DFT results

Q: What does B3LYP-D4/C-PCM give for the second intermediate in the aqueous cleavage of the Ti-O bond of Ti(OH)3-OTi(OH)3 (a cluster model of TiO2) by H3PO4 (no further explicit waters, etchant at 1 mol/L, a path on which the metal first binds the new group; at this point: with the bond whole and a new group other than water on the metal)?
A: The Ti–O distance to the leaving group is 1.827 Å.

Q: What does rev-vdW-DF2 give for an ordered monolayer of the carboxylic acid C12H25NO2 (R-COOH → RCOO* + ½ H2, R = 11-aminoundecyl) on bare Au(111) (4.58 molecules per nm², 1 per cell) (remark: this kind of calculation missed its lab check; such tilts were far too large; without the herringbone reconstruction)?
A: The tilt angle of the tails relative to the surface normal is 38 deg.

Q: What does r2SCAN + transition-state theory with a kT/h prefactor give for an undercoordinated Ge atom (three bonds to Si, one dangling bond) near the boundary between SiO2 and the (001) surface of relaxed Si0.75Ge0.25 (0.5 Å into the Si0.75Ge0.25 from interface 2, total charge 0, reaction: Ge• + HCl → Ge-Cl + H) (remark: one path at one site in one model; the released atom ends up bonded, not free; not checked against measurements)?
A: The log10 of the ZPE-corrected forward rate constant in s⁻¹ at 125 °C is 2.9, the log10 of the ZPE-corrected forward rate constant in s⁻¹ at 400 °C is 7.2, the log10 of the ZPE-corrected reverse rate constant in s⁻¹ at 125 °C is 3.3 and the log10 of the ZPE-corrected reverse rate constant in s⁻¹ at 400 °C is 7.4.

Q: What does PBEsol ΔSCF on r2SCAN+rVV10 geometries give for a C atom (in CH3; bonded to 3 H, and to Ge of the surface) of reacted GaMe3 (split into C2H6ClGa (with Cl from the slab, on Cl) and CH3 (on Ge)) on Si0.5Ge0.5(100)-(2×1), with one Cl on each dimer atom (coverage 0.82 per nm²) (remark: its lab check passed, but had no case like this; one random arrangement of the alloy; other products may be lower)?
A: The E_B(C 1s) (adsorbate-free surface E_vac = 0, calibrated to one experimental line) is 289.37 eV.